Q: What does DFT-r2SCAN give for the (110) surface of Co2Ti3 in P4/mmm (4.2 Å thick film) (remark: doubtful)?
A: The work function Φ is 4.09 eV.

Task: estimate the WC result for the (010) surface of TaTiW2 in Imm2 (4.5 Å thick film).
Answer: work function Φ 4.57 eV

Task: estimate the DFT-r2SCAN result for a (100) slab of Al2Au2Zr (~8 Å thick, outermost Al replaced by Sn).
Answer: work function Φ 4.68 eV

Q: What does DFT-PBEsol give for the (100) surface of MoNb3Ru2 in Cmmm (8.9 Å thick film)?
A: The work function Φ is 4.58 eV.